Simulation summary

When a surface Mg atom (bonded to 5 O, and to O of the adsorbate; 1.1 Å below the adsorbate-free surface's top heavy atom; one of 3 alike) beside reacted atomic O (turned into HO2 (with OH from the slab, on Mg)) on hydroxylated (111)-oriented MgO slab with 13.1 bridged OH groups per nm² (coverage = 1.09/nm2) is calculated with PBEsol ΔSCF on r2SCAN+rVV10 geometries (remark: other products may be lower), the core-level Mg 2p3/2 binding-energy shift (relative to the substrate's own line) is 0.09 eV.